First-principles data

[HSE06-D3(BJ)//r2SCAN+rVV10] β-Si3N4(0001) with 6.0 OH and 6.0 NH per nm², reaction O-[C3H9Si]* + Ru(EtCp)2 → O-Ru(EtCp)* + [C3H9Si]EtCp (Ru(EtCp)2 = bis(ethylcyclopentadienyl)ruthenium) at a full inhibitor layer of (dimethylamino)trimethylsilane (bound by SiMe3(NMe2) + H* → SiC3H9* + C2H7N; 2.0 per nm²), less one molecule per cell,, 1.50 nm² cell (remark: not checked against measurements; from a constrained structure, not a true saddle; the slab has a lower form): apparent activation energy relative to the separated reactants = 4.82 eV, barrier height measured from the adsorbed state = 5.99 eV
[ωB97M-V//r2SCAN+rVV10] amorphous SiO2 with 4.1 OH/nm², reaction O-[C3H9Si]* + SiH(NMe2)3 → O-SiH(NMe2)2* + [C3H9Si]NMe2 (SiH(NMe2)3 = tris(dimethylamino)silane) at a full inhibitor layer of (dimethylamino)trimethylsilane (bound by SiMe3(NMe2) + H* → SiC3H9* + C2H7N; 2.8 per nm²), less one molecule per cell,, 1.45 nm² periodic slab model (remark: not checked against measurements; one patch of a glass that a learned potential made; the slab has a lower form): apparent activation energy relative to the separated reactants = 1.41 eV, barrier height measured from the adsorbed state = 2.21 eV, E(adsorbed products) − E(separated reactants) = -0.41 eV, reaction energy from the separated reactants to the separated products = -0.03 eV
[r2SCAN+rVV10] pristine Ru(0001), reaction HfCp(NMe2)3 → C11H22HfN3* + H* (by C-H scission; HfCp(NMe2)3 = (cyclopentadienyl)tris(dimethylamido)hafnium) at a full inhibitor layer of hexanethiol (bound by HexSH → C6H13S* + ½ H2; 5.7 per nm²), less one molecule per cell,, 1.57 nm² periodic slab model (remark: not checked against measurements; from a constrained structure, not a true saddle): apparent activation energy relative to the separated reactants = 4.10 eV, barrier height measured from the adsorbed state = 4.82 eV, change in transition-state energy due to the inhibitor (inhibited − uninhibited, most favorable site on each) = 7.15 eV
[r2SCAN+rVV10] bare W(110), reaction Mo(cht)(CO)3 → C10H7MoO3* + H* (by C-H scission; Mo(cht)(CO)3 = tricarbonyl(cycloheptatriene)molybdenum) at a full inhibitor layer of trimethoxy(propyl)silane (bound by Si(nPr)(OMe)3 → SiC5H13O2* + CH2O* + ½ H2; 2.0 per nm²), less one molecule per cell,, 1.48 nm² cell (remark: not checked against measurements; the reference layer relaxed to a lower form): apparent activation energy relative to the separated reactants = -4.33 eV, barrier height measured from the adsorbed state = 1.30 eV, change in transition-state energy due to the inhibitor (inhibited − uninhibited, most favorable site on each) = 1.78 eV, E(adsorbed products) − E(separated reactants) = -5.22 eV